Simulation summary

Au7Hg intermetallic in No. 139, (114)-oriented surface | r2SCAN | work function 5.05 eV
CaCu2TiO4 in P2/c | r2SCAN | magnetic moment 0.00 μB per atom
copper magnesium nickel oxide CuMg6Ni11O18 in No. 2, (001)-oriented surface | r²SCAN+U | surface energy 2.37 J/m²
zinc hafnium nitride ZnHfN2 in No. 156, start: r²SCAN | G₀W₀@r²SCAN | least direct gap by G0W0 from r2SCAN 3.70 eV | excess of the least direct gap over the band gap by G0W0 from r2SCAN 0.33 eV
La2CoNi intermetallic in No. 38 | r2SCAN | volume 24.1 Å³ per atom
Ba6MgNi2W3O18 in I4/mmm | r2SCAN | bulk modulus 142 GPa
tantalum platinum carbide Ta9Pt2C8 in No. 166 | r2SCAN | formation energy -0.65 eV per atom
GaO6ScTe in No. 150 | r²SCAN+rVV10 | bulk modulus 187 GPa
CoRu in Pmma, (100) surface | RPBE | work function 4.78 eV
nickel germanide Ni3Ge2 in No. 176 | r2SCAN | magnetic moment 0.00 μB per atom
Ta3Sn in Pm-3n | a learned potential, on slabs that it relaxed and DFT didn't | mean surface energy of the equilibrium shape, from slabs that a learned potential relaxed and DFT didn't 2.37 J/m² | share of the equilibrium shape on its main form of face, from slabs that a learned potential relaxed and DFT didn't 81 % | flatness of the equilibrium shape, from slabs that a learned potential relaxed and DFT didn't 1 | elongation of the equilibrium shape, from slabs that a learned potential relaxed and DFT didn't 1 | sphericity of the equilibrium shape, from slabs that a learned potential relaxed and DFT didn't 0.97
nickel aluminum silicide NiAlSi in No. 166, (01-15)-oriented surface, without spin polarization | r2SCAN | surface energy 1.75 J/m²